Computed values

Compound, Space group, System, Method, Number of unpaired electrons in the +1 charge state, Number of unpaired electrons in the 0 charge state, Number of unpaired electrons in the -1 charge state
hexagonal BaAl2O4, P63, "Mg on Al's site, site 2b at 1/3 2/3 0.8", r²SCAN with HSE06 band edges, 0.00, 1, 0.00